{"compound": "monoclinic P21/c HfO₂ with Zr replacing 50% of the cations, the Zr filling neighbouring cation planes one after another, normal to the polar phase's c axis", "system": "Hf₁₆Zr₁₆O₆₄ supercell, cell shape and volume relaxed to zero stress", "method": "r2SCAN", "calculated energy gap (counting any defect levels) [eV]": 4.3}
{"compound": "ytterbium-doped HfO₂ in the polar Pca2_1 phase, Yb on 12.5% of cation sites with compensating V_O on 3.12% of O sites", "system": "zero stress, one Hf₂₈Yb₄O₆₂ special quasirandom structure (SQS)", "method": "HSE06", "remark": "not checked against measurements; 4f levels left out", "calculated energy gap (counting any defect levels) [eV]": 5.4}